Calculated properties

Compound, Symmetry, Theory, Bulk resistivity times mean free path along the axis where the product is largest [×10⁻¹⁶ Ω m²]
Ca2Au3Al5, Cmc21, r2SCAN, 57.4
tetragonal Al4WTi5, #123, r2SCAN, 267